DFT results

Formula & System & Functional & Remark & Result \\
\hline
dried amorphous SiO2, with strained, exposed Si and 1.4 free OH per nm² & surface O atom (bonded to Si, and to Ga of the adsorbate; 0.9 Å below the adsorbate-free surface's top heavy atom) beside reacted GaMe3 (split into C2H6Ga (on O) and CH3 (on Si)), coverage 0.69 per nm² & HSE06 ΔSCF on r2SCAN+rVV10 geometries & its lab check passed, but had no case like this; one small patch, and a learned potential made the glass; the surface is metastable, as it has a lower form; other products may be lower & BE(O 1s) relative to E_vac of the surface prior to adsorption (single-line experimental calibration) 536.59 eV; O 1s BE shift from the substrate signal -1.57 eV \\
OH-terminated m-HfO2(-111) (terminal OH: 2.3 nm⁻², bridging OH: 2.3 nm⁻²) & O atom (in C7H12HfNO; bonded to H and Hf, and to Hf of the surface) of the adsorbed product of the step O-Hf(C5H5)(NMe2)2* + H2O → O-Hf(C5H5)(NMe2)(OH)* + HNMe2 (earlier: HfCp(NMe2)3 binds at O-H and loses NMe2 as HNMe2), adsorption density 0.76 nm⁻² & r2SCAN ΔSCF on r2SCAN+rVV10 geometries & its lab check passed, but had no case like this; the product may have lower forms & BE(O 1s) relative to E_vac of the surface prior to adsorption (single-line experimental calibration) 537.31 eV; O 1s BE shift from the substrate signal 2.11 eV; O 1s BE shift from the substrate line (initial-state part only) 1.06 eV; final-state (screening) contribution to the O 1s binding energy shift from the substrate line 1.05 eV \\
bare alpha-Al2O3 (0001) & surface O atom (bonded to 5 Al; 2.2 Å below the adsorbate-free surface's top heavy atom; one of 2 alike) beside reacted SiH2 (split into Si (on O) and 2 × H (on Al)), adsorption density 0.73 nm⁻² & PBEsol ΔSCF on r2SCAN+rVV10 geometries & its lab check passed, but had no case like this; other products may be lower & BE(O 1s) relative to E_vac of the surface prior to adsorption (single-line experimental calibration) 535.83 eV; O 1s BE shift from the substrate signal 0.37 eV \\